First-principles data

1. POCl3 (Pmn21): LDA electron band mass 1.21 m₀